Simulation summary

* Mo4Cr4CN7 (P3m1), +0.8% biaxial strain in the (0001) plane: PET-MAD-S 1.6 (machine-learned potential) mean atomic volume 9.2 Å3/atom